DFT results

According to HSE, a neutral missing Pt atom (site 1 of 5) in VPt14Zn (No. 123) (32-atom cell, from the pure elements) (remark: doubtful: it includes the strain energy of another functional's geometry) has a formation enthalpy of 0.83 eV.

According to PET-OMat-S (machine-learned potential), neutral Cd on the Pb site in Pb2CdS3 (No. 164) (24-atom cell, from the pure elements) has a formation enthalpy of 0.27 eV.

At the MACE-MPA-0 (machine-learned potential) level, neutral Ta on the vanadium site in TaV2Mn3 (No. 123) (24-atom cell, from the pure elements) shows a formation enthalpy of 0.13 eV.

At the HSE level, a neutral Cd vacancy (site 4 of 5) in Cd5Zn2STe6 (P1) (28-atom cell, from the pure elements) (remark: doubtful: it includes the strain energy of another functional's geometry) shows a formation enthalpy of 3.34 eV.

At the HSE level, a neutral missing Pt atom in Mg3Pt2PdGa3 (No. 157) (27-atom cell, from the pure elements) (remark: doubtful: it includes the strain energy of another functional's geometry) shows a formation enthalpy of 2.24 eV.

According to MACE-MPA-0 (machine-learned potential), the neutral Ta self-interstitial in TaZrS4 (No. 10) (24-atom cell, from the pure elements) (remark: doubtful: it includes the strain energy of another functional's geometry) has a formation enthalpy of -0.51 eV.

At the r2SCAN+SOC level, a neutral missing In atom in Zr2Pd2Ag2InAl (No. 115) (32-atom cell, from the pure elements) (remark: doubtful: it includes the strain energy of another functional's geometry) shows a formation enthalpy of 2.77 eV.

At the GGA-PBEsol level, a neutral interstitial Cu atom in KNaTiF6 (No. 149) (27-atom cell, from the pure elements) shows a formation enthalpy of 3.17 eV.

According to r²SCAN, the neutral Fr self-interstitial in Fr2NaInBr6 (No. 225) (30-atom cell, from the pure elements) has a formation enthalpy of 1.23 eV.

According to PET-MAD-S 1.6 (machine-learned potential), neutral Pt on the Hf site in Hf2V3Pt (No. 166) (24-atom cell, from the pure elements) has a formation enthalpy of -0.50 eV.

According to r²SCAN, a neutral missing In atom in Zr2TiIn (No. 123) (32-atom cell, from the pure elements) has a formation enthalpy of 3.73 eV.

At the BLYP level, a neutral missing Cu atom (4-fold site) in Sr2PdCu3Sn4 (No. 115) (30-atom cell, from the pure elements) (remark: doubtful: it includes the strain energy of another functional's geometry) shows a formation enthalpy of 0.21 eV.

According to r2SCAN+D3(BJ), a neutral missing Sn atom (next to 2 Ge, 1 Si and 1 Sn) in Sn3SiGe4 (No. 38) (32-atom cell, from the pure elements) (remark: doubtful: a label or description may not fit the structure that was computed) has a formation enthalpy of 1.94 eV.

According to r²SCAN, a neutral I vacancy in a sheet of CdI2 (36-atom cell, I-rich) has a formation enthalpy of 2.99 eV.

According to mBEEF, a neutral Mo-on-V antisite in V6MoAl (Pm-3) (32-atom cell, from the pure elements) (remark: doubtful: it includes the strain energy of another functional's geometry) has a formation enthalpy of -0.19 eV.

At the AM05 level, a neutral missing Ir atom (site 3 of 3) in Ir3NiSi2 (No. 115) (24-atom cell, from the pure elements) (remark: doubtful: it includes the strain energy of another functional's geometry) shows a formation enthalpy of 2.00 eV.

At the r²SCAN level, a neutral missing La atom in LaRhPd2Al4 (No. 166) (32-atom cell, from the pure elements) shows a formation enthalpy of 3.58 eV.

According to SCAN+rVV10, a neutral Pd vacancy in Sr2Pd4Zn5 (Fmmm) (33-atom cell, from the pure elements) (remark: doubtful: it includes the strain energy of another functional's geometry) has a formation enthalpy of 1.70 eV.

According to HSE, a neutral missing Sn atom (next to 4 Cu) in Au2Cu3InSn6 (No. 8) (36-atom cell, from the pure elements) (remark: doubtful: it includes the strain energy of another functional's geometry) has a formation enthalpy of 0.27 eV.

At the GGA-PBEsol level, a neutral missing Ba atom in BaHfS3 (No. 167) (30-atom cell, from the pure elements) (remark: doubtful) shows a formation enthalpy of 7.28 eV.

According to BEEF-vdW, a neutral Ge-on-Li antisite (site 2 of 2) in Li2PbGeCl6 (R3) (40-atom cell, from the pure elements) (remark: doubtful: it includes the strain energy of another functional's geometry) has a formation enthalpy of 4.67 eV.

At the optPBE-vdW level, a neutral missing Y atom (next to 3 As, 2 Bi and 1 Se) in Y4BiAs2Se (No. 10) (32-atom cell, from the pure elements) (remark: doubtful: it includes the strain energy of another functional's geometry) shows a formation enthalpy of 3.11 eV.

According to GGA-PBEsol, a neutral missing Ga atom in Zr10Ga3Sb3 (No. 189) (32-atom cell, from the pure elements) has a formation enthalpy of 3.74 eV.

At the GGA-PBEsol level, a neutral missing Au atom (site 2 of 4) in AuAgIn (No. 156) (48-atom cell, from the pure elements) shows a formation enthalpy of 0.53 eV.